Formula & Space group & System & Method & Largest screened d-shell local moment in the paramagnetic phase [μB] & Largest instantaneous d-electron local moment [μB] & Quasiparticle mass renormalization \\
\hline
monoclinic CoTaTe$_2$ & P2$_1$/c, #14 & at a pressure of 6 GPa & PBEsol+DMFT & 0.210 & 1.401 & 1.241 \\